## Si2N2O [Cmc2_1, No. 36], F–Al complex (F_O–Al_Si), charge -1, spin 1/2, about C1 symmetry, nucleus: Al with 3 N at 1.83 to 1.87 Å and 1 F at 1.84 Å, part of the defect, 2.86 Å from the atom with the most spin
DFT-HSE06 results
remark: this charge is never the stable one; the isotropic part lacks core polarization
²⁷Al principal hyperfine constant Aii (smallest in magnitude): 49.8 MHz
aluminum-27 A-tensor principal value ranked second by magnitude: 50.8 MHz
largest-magnitude principal component of A(²⁷Al): 74.3 MHz